Computed values

- Ti₂HfO₆ (C2/m, #12): r2SCAN meta-GGA atomization energy per atom with SOC 7.02 eV atom⁻¹
- BaNi4O8 (R-3m): r2SCAN+U dω_max/dP 3.0 cm-1/GPa, −∂ln ν/∂ln V for the topmost phonon mode 0.43, minimum phonon Gruneisen parameter with a low-frequency cutoff of 50 cm-1 -0.11, bulk modulus B 94 GPa
- Y₄C₃ (I4̄3d, #220), at T = 300 K: r2SCAN meta-GGA frequency ω at which the normalized cumulative κ_L reaches 50% 92 cm⁻¹, frequency ω at which the normalized cumulative κ_L reaches 90% 211 cm⁻¹
- MnBr₂ (P3̄m1, #164), at T = 300 K: r2SCAN+U+rVV10 median v_g (heat carriers, highest-κ direction) 1.6 km/s, median heat-carrier lifetime in the most thermally conductive direction 5.2 ps